Computed values

HSEsol predicts that Zn3CdHgSeTe4 (space group Pm) (+3% uniaxial strain along [010], other dimensions held) has a calculated band gap of 0.6 eV.